Calculations on a vanadium-on-Hf substitution in trigonal hafnium zirconium chromium nitride Hf2Zr3CrN6 (P-3m1) (1 in 6) with r²SCAN+rVV10 yield a mean density of states in a window of roughly ±0.4 eV centred on EF of 0.266 states/eV per atom, a spin polarization near the Fermi level of -10.78 %, a total magnetic moment per cell of 9.674 μ_B and a largest atomic spin magnetic moment of 2.365 μ_B.
With r²SCAN+rVV10, we obtain for the tetragonal Co-Zn-Al compound Co2ZnAl3(101) surface (P4/mmm) (10.9 Å film) a work function φ of 4.2 eV.
With DFT-r2SCAN, we obtain for a neutral Zn vacancy (next to 3 Se and 1 Te) in Zn3Se2Te (C222) (24-atom cell, from the pure elements) a formation enthalpy of 3.1 eV.
Calculations on the monoclinic thallium bismuth selenide Tl5BiSe4(010) surface (C2/m) (8.6 Å film) with SCAN+rVV10 yield an electron affinity χ of 3.6 eV.
With DFT-HSE06, we obtain for the cubic Ag-In-Bi compound AgInBi(110) surface (F-43m) (9.6 Å film) a computed bandgap energy of 0.0 eV.
Calculations on the orthorhombic Ca-Mg-Ga compound Ca3Mg2Ga(010) surface (Cmmm) (16.1 Å film) with DFT-HSE06 yield a mean density of states in a window of roughly ±0.2 eV centred on EF of 0.520 states/eV per atom.
With DFT-r2SCAN, we obtain for the monoclinic In-Sn-Bi compound In3SnBi(100) surface (C2/m) (11.4 Å film) (remark: doubtful: it includes the strain energy of another functional's geometry) an E_surf of 0.2 J m-2.
With rVV10, we obtain for monoclinic platinum tin niobium sulfide PtSnNb2S8 (Pm) a mean atomic volume of 21 Å3/atom.
With DFT-HSE06, we obtain for hexagonal hafnium silicide Hf2Si (P-62m) a mean atomic volume of 19 Å3/atom.
Calculations on Hf substituting for Sc (5-fold site) in Sc2Zn2O5 (R3m) (1 in 8) with vdW-DF3-opt1 yield an energy of substitution of 1.4 eV.
With DFT-r2SCAN, we obtain for the tetragonal Mg-Au-Zn compound Mg6AuZn(100) surface (I4/mmm) (9.1 Å film) an E_surf of 0.8 J m-2.
With MEAM (force field), we obtain for tetragonal Fe-Co-Ni compound Fe3Co2Ni (P4mm) a mean atomic volume of 11 Å3/atom.
Calculations on a Ga_V center in A15 PdV3 (Pm-3n) (1 in 24) with DFT-r2SCAN yield a length of lattice vector a of 4.783 Å, an average nearest-neighbor distance at the 14-coordinate dopant site of 2.794 Å and a relative change in volume per atom of 0.148 %.
Calculations on a V_Cr^{0} center (site 1 of 2) in orthorhombic magnesium iron chromium oxide MgFeCr4O8 (Imm2) (28-atom cell) with DFT-PBEsol yield a mean density of states in a window of roughly ±0.4 eV centred on EF of 0.394 states/eV per atom, a spin polarization near the Fermi level of -15.74 %, a total magnetic moment per cell of 6.896 μ_B and a largest atomic spin magnetic moment of 3.439 μ_B.
Calculations on the (100) surface of BaS3 (Aea2) (13.7 Å film) with DFT-HSE06 yield an E_surf of 0.3 J m-2.
With r²SCAN+rVV10, we obtain for a N_O center (site 7 of 8) in triclinic calcium ruthenium oxide Ca2Ru3O8 (P1) (1 in 16) a total magnetic moment per cell of 5 μ_B and a largest atomic spin magnetic moment of 1.319 μ_B.
With DFT-HSE06, we obtain for the orthorhombic Ta-Nb-Co compound TaNbCo(110) surface (Fmmm) (8.5 Å film) a computed bandgap energy of 0.0 eV.
With r²SCAN+SOC, we obtain for a Sn_Si center in hexagonal Ti2SiN (P63/mmc) (1 in 8) an energy of substitution of 1.0 eV.
Calculations on BaSrMgIn (F-43m) with vdW-DF yield a mean density of states in a window of roughly ±0.2 eV centred on EF of 0.864 states/eV per atom and a mean Fermi velocity ⟨vF⟩ of 3.790 10⁵ m/s.
With DFT-r2SCAN, we obtain for Cd substituting for Zn in Mg2ZnO3 (P42/mmc) (1 in 8) a length of lattice vector a of 5.586 Å, a lattice parameter c of 5.634 Å, an average nearest-neighbor distance at the 4-coordinate dopant site of 2.168 Å and a relative change in volume per atom of 1.361 %.
Calculations on tetragonal AgTeCl5F (I4mm) with DFT-PBEsol yield a ΔHf of -0.7 eV atom⁻¹.
Calculations on a V_Ca^{0} center in hexagonal calcium hafnium nitride CaHf3N4 (P63/mmc) (48-atom cell) with DFT-PBEsol yield a mean density of states in a window of roughly ±0.4 eV centred on EF of 0.211 states/eV per atom.
With SCAN+rVV10, we obtain for the (11-20) surface of InGaAl3Sb5 (R3m) (6.6 Å film) an electron affinity χ of 4.8 eV.
Calculations on Ga2SeS (Cm) with HSE06+D3(BJ) yield a computed largest energy gap near the Fermi level of 2.152 eV and a computed ε(lowest unoccupied) − ε(highest occupied) of 2.152 eV.